ordered Sc$_{0.5}$Al$_{0.5}$N(001) [P4/nmm] (thickness t = 8.4 Å) was studied in HSEsol, where its ionization potential equals 3.65 eV. Within HISS+SOC, the (100) facet of barium zinc oxide (BaZnO$_2$) [Pnma] (thickness t = 9.0 Å) is found to have an ionization potential of 4.26 eV.